First-principles data

At the r2SCAN+rVV10//rev-vdW-DF2 level, bond scission in Mo(C6H6)(CO)3* to give Mo(C6H6)(CO)2* and CO* on Mo(110) with a pre-existing C6H6 adlayer of density 1.7 nm⁻² (1.75 nm² cell) (remark: the same calculation in rev-vdW-DF2 missed its lab check on clean surfaces' barriers; the barrier may be too high, as the path starts above the reactants' lowest state) shows an ETS − EIS, with the adsorbed reactant as initial state of 0.72 eV and a transition-state energy referenced to the vapor-phase reactant of -5.25 eV.